We ran r2SCAN meta-GGA on LiTl3Ga3Bi (P4mm) (remark: doubtful) and found that its density of states within about 0.2 eV of the Fermi level is 0.232 states/eV per atom.

We ran DFT (PBE) on CuNi$_{2}$TeO$_{6}$ (R3) and found that its density of states within about 0.2 eV of the Fermi level is 0.435 states/eV per atom, its spin polarisation near the Fermi level is -93.36 % and its largest spin moment on one atom is 1.447 μB.